Computed values

At the r2SCAN level, lanthanum orthoniobate in Cmc2₁, no. 36 shows a magnetic moment of 0.00 μB per atom.

At the HSE06 level, CaO₆W₂ in Pnma, no. 62 shows a theoretical density of 7.26 g/cm³ and an energy relative to competing phases of 107 meV atom⁻¹.

According to r2SCAN, copper(II) molybdate-III has a G-modulus of 53 GPa and a Young's modulus (Y) of 137 GPa.

According to r2SCAN, Hf₅Sc in P6̄2m, no. 189 has an elongation of the Wulff shape of 1.08, a particle flatness (Wulff model) of 1, a Wulff area ratio A_{hkl}/A_total for the dominant form of 42 %, a ⟨γ⟩_Wulff of 1.90 J m-2, a formation energy ΔEf for a 5 nm crystallite of 0.328 eV per atom and a sphericity (Wulff construction) of 0.96.

According to r2SCAN, BeHg₂Te₃ in Cmc2₁, no. 36 has a theoretical density of 7.22 g/cm³, an energy relative to competing phases of 18 meV atom⁻¹ and an E_coh of 2.19 eV per atom.

At the r2SCAN+U+rVV10 level, O₄PtV(100) in I4₁md, no. 109 shows a surface energy γ of 1.19 J m-2.

According to the study of a defect (r2SCAN, against HSE06's band edges), interstitial Br in CuHg2AlSe4 in I-4 has a mid-gap defect formation energy in the most favourable chemical-potential limit of 2.11 eV and a midgap interstitial formation energy E_form relative to the elemental phase of 1.03 eV.

At the r2SCAN level, a v_In× center in Co₂InY₆ in Immm, no. 71 shows a change in total supercell magnetisation on introducing a vacancy of 1.55 μ_B.

At the r2SCAN+U level, Ca₃O₁₂V₅ in R3̄c, no. 167 shows a calculated Eg (direct) of 0.50 eV.

According to r2SCAN, Ga₇O₂₈Si₈W in P1, no. 1 (remark: the magnetic order is undecided) has a magnetic moment of 0.07 μB per atom.

According to band alignment in G0W0 (on r2SCAN's bands), BiHgO₃(0001) in R3, no. 146 (remark: about 0.9 eV less on a face of like energy) has an IP (G0W0) of 6.60 eV and a G0W0 electron affinity of the most stable surface of 4.99 eV.

At the r2SCAN+rVV10 level, LaAsO3 in P21/c shows a vertical energy gap from the conduction band edge to the next band up of 0.19 eV, a minimum splitting between the top two valence bands near the VBM of 0.00 eV, a lowest hole effective mass in any crystal direction of 1.36 m_e, a hole effective mass in the heaviest direction of 7.91 m_e, an absolute VBM offset between spin channels of 0.00 eV and a vertical energy spacing from the valence band edge to the next band below of 0.01 eV.

According to r2SCAN, Cu₆S₈Se₄Sn₃Zn₃(023) in Cm, no. 8 (remark: may be polar) has a surface energy γ of 0.48 J m-2.

At the r2SCAN level, the (310) surface of antiperovskite Mn3InN in Pm-3m shows a surface energy γ of 1.17 J m-2.

According to r2SCAN+rVV10, against HSE06's band edges, an Alᵢ center in Cd₂HgTe₃ in Cc, no. 9 has a trap depth of the deepest defect level, relative to the nearest band edge of 0.14 eV.

At the r2SCAN+rVV10 level, O₃PdSr₂ in Immm, no. 71 shows a theoretical density of 6.13 g/cm³, an energy relative to competing phases of -39 meV atom⁻¹ and an E_coh of 5.15 eV per atom. Experimentally, it has a density of 6.06 g/cm³ (X-ray density, X-ray powder diffraction).